r²SCAN+rVV10 predicts that one N2 molecule in amorphous GeSe2 network (most stable site in a single supercell, center 3.5 Å from the nearest unperturbed host atom, shortest guest–host distance d(N–Se) = 3.53 Å) (remark: not checked against measurements; a learned potential made the glass) has a solution energy (from the free gas, negative if bound) of -0.23 eV and a zero-point correction to the solution energy of 0.02 eV. RPBE on r²SCAN geometries gives an Os_B center in hafnium diboride [#191] (Δμi ≤ 0 and vacancy E_f ≥ 0 as the only bounds on the rich limits, no limits from other compounds) (remark: not checked against measurements; may not be converged with the cell's size) a solution energy (Hf-rich, Os from bulk Os) of 5.12 eV and a solution energy (B-rich, Os from bulk Os) of 6.58 eV. r²SCAN+rVV10 on rescaled r²SCAN geometries predicts that an O_i center in zirconium(III) nitride [#225] (ground-state configuration, O adjacent to 4 Zr and 4 N, for H2O reacting to give dissolved O and free H2) (remark: not checked against measurements) has a solution energy (without zero-point energy) of 1.59 eV and a solution energy (with zero-point energy from r2SCAN) of 1.41 eV. PBEsol on r²SCAN geometries predicts that a W_i center in zirconium disilicide [#63] (remark: not checked against measurements) has a solution energy (against bulk W) of 2.20 eV. PBEsol on r²SCAN geometries predicts that an interstitial vanadium atom in TiAlN2 [#141] (ordered alloy) (remark: not checked against measurements; a lower, disordered structure isn't counted; it pushes an atom of Al off its site) has a solution energy (against bulk V) of 8.07 eV. PBEsol on rescaled r²SCAN geometries predicts that a Cl_i center in moly disilicide [#139] (ground-state site, Cl source gas: Cl2) (remark: not checked against measurements) has a solution energy (without zero-point energy) of 7.55 eV and a solution energy (with zero-point energy from r2SCAN) of 7.60 eV. optB86b-vdW on r²SCAN geometries predicts that a Sb_Ir center in IrAl [#221] (remark: not checked against measurements; may not be converged with the cell's size) has a solution energy (against bulk Sb and bulk Ir) of 5.12 eV. RPBE on rescaled r²SCAN geometries predicts that C bound to the Ti vacancy in RuTi [#221] (C neighbors: 4 Ru + 1 Ti, incl. vacancy formation energy, μ(C) = μ(diamond), μ(Ti) = μ(elemental Ti)) (remark: not checked against measurements) has a solution energy (without zero-point energy) of 4.46 eV. PBEsol on rescaled r²SCAN geometries gives P bound to the W vacancy in tungsten monocarbide [#187] (P adjacent to 3 C and 1 W, including the cost of creating the W vacancy, relative to gas-phase P2 and pure tungsten) (remark: not checked against measurements) a solution energy (without zero-point energy) of 4.28 eV and a solution energy (with zero-point energy from r2SCAN) of 4.31 eV. optB86b-vdW on r²SCAN geometries gives Zr on Pt's site in PtAl2 [Fm-3m] (remark: not checked against measurements) a solution energy (against bulk Zr and bulk Pt) of 4.27 eV. PBEsol on rescaled r²SCAN geometries predicts that H bound to the Ti vacancy in pentatitanium trisilicide [#193] (H in V_Ti at the preferred Ti site, CN = 5 Ti, vacancy cost included, H from H2(g), removed Ti to its pure element) (remark: not checked against measurements; a site further from the vacancy may bind it more) has a solution energy (without zero-point energy) of 2.71 eV and a solution energy (with zero-point energy from r2SCAN) of 2.73 eV. HSE06 on r²SCAN geometries gives Ag_i in a-C:H with 36 at.% H (charge state -1, EF at midgap, averaged over the lowest-energy site of each cell) (remark: not checked against measurements; the glass is a bond-switching model; the glass settled further in some cells) a solution energy (against a free Ag atom) of 0.73 eV.